Calculations on hexagonal SSn$_{3}$Ti$_{5}$ [P6$_{3}$/mcm, hexagonal] with DFT-r2SCAN yield an ε″ (interband, 0.5 eV) of 59, an ε″ (interband, 0.75 eV) of 36, an ε″ (interband, 1 eV) of 32, an ε″ (interband, 1.25 eV) of 27, an ε″ (interband, 1.5 eV) of 23 and an ε″ (interband, 2 eV) of 18.
Calculations on tetragonal FeIr$_{12}$Mn$_{3}$ [P4/mmm, tetragonal] with DFT-r2SCAN yield an average volume per atom of 13.9 Å^3/atom.
Calculations on monoclinic Cl$_{2}$F$_{4}$GeRb$_{2}$ [C2/m, monoclinic] with DFT-HSE06 yield a theoretical lowest direct bandgap of 6.31 eV and a theoretical band gap including spin-orbit coupling of 6.17 eV.
With DFT-r2SCAN, we obtain for tetragonal AlPO$_{4}$ (aluminum phosphate) [I-4, tetragonal] a principal component of the electric field gradient at the aluminum site of 0.021 ×10²¹ V/m², a (V$_{xx}$ − V$_{yy}$)/V$_{zz}$ at the Al site of 0.00, a magnitude of C$_{Q}$(Al) of 0.074 MHz, a highest Al NQR frequency of 0.022 MHz, a principal component of the electric field gradient at the phosphorus site of -0.198 ×10²¹ V/m² and a (V$_{xx}$ − V$_{yy}$)/V$_{zz}$ at the P site of 0.00.